According to HSE06+D3(BJ), TeS₂ (tellurium disulfide) (space group C2) (remark: doubtful: the cell and its end members may not have kept one structure) has a mixing energy relative to S and Te in the P3221 structure of 47.90 meV atom⁻¹.